a free-standing (101) film of 6 cation layers cut from tetragonal (P42/nmc) Hf0.5Zr0.5O2, indexed on a 3.6 × 3.6 × 5.2 Å cell, Hf and Zr in alternate planes, with 2 H2O taken up on each face, doped with 1 Sr for Hf and 1 O vacancy per 45 Å² cell, dopants in the outermost cation layer at the face with the higher vacuum level before doping by PBEsol on r2SCAN+rVV10 geometries (remark: not checked against measurements) → solution energy E_sol referenced to NaCl-type SrO and monoclinic HfO2 -1.304 eV per Sr